First-principles data

formula; space group; case; method; result
Ni5ZrO4(BO3)2; Pmc21; -; r²SCAN+U+rVV10; formation energy -2.01 eV per atom
AgC3N3O; Pbca, no. 61; -; r²SCAN; bulk modulus 20 GPa
Zn(NO3)2·2H2O; P21/c; (100) surface; band alignment in G0W0 (on r²SCAN's bands); "ionisation energy by G0W0 10.02 eV; electron affinity by G0W0 at the most stable face 2.58 eV"
AlAsCdTe; R3m, no. 160; -; r²SCAN; bulk modulus 54 GPa